Calculated properties

We ran DFT (PBEsol) on B_C in C (I41/amd, #141) (6.25% B doping, -1% biaxial strain in the (001) plane) and found that its cell parameter a is 2.490 Å, its unit-cell edge length c is 3.595 Å, its ⟨dNN⟩ (dopant site, 4-fold coordination) is 1.565 Å and its ΔV/V (per-atom volumes) is 1.008 %.
When Mo4S3Te4Se (Pm) is calculated with GLLB-SC, the directionally averaged hole effective mass (harmonic mean) is 1.677 m_e.
When ordered Sn0.5Ge0.5 (P63mc, #186) is calculated with DFT (PBEsol), the cell parameter a is 4.312 Å, the unit-cell edge length c is 7.090 Å, the D_calc is 5.566 g/cm^3, the average nearest-neighbour interatomic distance is 2.643 Å and the average distance between Sn and its 4 nearest neighbours is 2.647 Å.
We ran DFT-LDA on the (110) surface of B2 CoAl (Pm-3m) (6.0 Å film) (remark: doubtful: it includes the strain energy of another functional's geometry) and found that its surface energy is 2.74 J/m².
We ran DFT (PBE) on a slab cut parallel to the (11-20) plane of ordered Ga0.6Al0.4Sb (≈9-Å-thick layer, film plane {110} in the underlying cubic frame, outermost Sb exchanged for Bi) and found that its electron affinity (EA) is 3.68 eV.
We ran DFT (PBE) on a (11-20)-oriented surface of Ca2NF (R-3m, #166) (5.3 Å thick film) and found that its surface energy is 1.25 J/m².
We ran DFT (PBE) on neutral Va_In (site 1 of 3) in Al2GaIn3P6 (P3m1, #156) (36 atoms/cell) (remark: doubtful) and found that its theoretical widest gap in the density of states around EF is 0.389 eV.
When the (010) surface of HfTiSi2 (Pmc21) (15.3 Å film) is calculated with r2SCAN meta-GGA, the near-Fermi-level density of states (DOS, window half-width ≈ 0.2 eV) is 0.566 states/eV per atom.
When Pb2ZrTiO6 (Amm2) is calculated with DFT (PBE), the theoretical minimum direct energy gap is 2.293 eV.
We ran EAM (force field) on L12 AuAg3 and found that its volume per atom is 16.8 Å³/atom.
We ran HSE03 on a (11-20)-oriented surface of AuLaO2 (R-3m, #166) (5.8 Å thick film) and found that its electron affinity (EA) is 1.72 eV.
When a (010)-oriented surface of Al3NiPtCo (Amm2, #38) (8.2 Å thick film) is calculated with DFT (PBEsol), the vacuum work function is 4.94 eV.
We ran DFT (PBE) on a neutral Co-on-Al antisite (site 2 of 2) in TiCo3Al2 (Pmma) (24-atom cell, from the pure elements) and found that its E_f is 1.70 eV.
When a (11-20)-oriented surface of AlScMgO4 (R3m, #160) (6.5 Å thick film) is calculated with DFT (PBE), the surface energy is 1.14 J/m².
We ran SevenNet-0 (machine-learned potential) on InNbScC (P63mc, #186) and found that its frequency of the lowest Γ-point optical mode (negative values denote imaginary frequencies) is 40.46 cm-1.
When a (11-20)-oriented surface of Al3NP2 (P3m1, #156) (5.4 Å thick film) is calculated with PBE+D3(BJ) (remark: doubtful: it includes the strain energy of another functional's geometry), the surface energy is 1.02 J/m².